| formula | space group | case | functional | ΔQ (+1/0) [amu^½ Å] | largest atom displacement on changing charge state, +1/0 [Å] |
|---|---|---|---|---|---|
| α-Al2O3 | R-3c | La on Al's site, net spin 1 μB at charge +1 and 0 μB at charge 0 | DD-r2SCAN | 2.26 | 0.21 |